Simulation summary

Calculations on Cu2AlGaSSe3 [P1] with HSE yield a calculated band-gap energy of 1.99 eV. With LDA, we obtain for Cu3VSe4 [I-42m] a calculated band-gap energy of 0.00 eV. Calculations on CaNiSi2 [P6_3/mmc] with LDA yield a calculated band-gap energy of 0.00 eV. Calculations on Ba2RuNbO6 [P4/mmm] (P4/mmm site ordering, fraction of unlike pairs = 33%) with HSE yield a calculated band-gap energy of 0.00 eV.